First-principles data

According to PBE+D2, a GaAl2(001) slab (I4/mmm, No. 139) (17.6 Å thick) (remark: doubtful: it includes the strain energy of another functional's geometry) has a surface energy σ of 1.22 J/m^2.

According to PBEsol, a PbCdTe2(11-20) slab (R-3m, No. 166) (6.5 Å thick) (remark: doubtful: it includes the strain energy of another functional's geometry) has a surface energy σ of 0.50 J/m^2.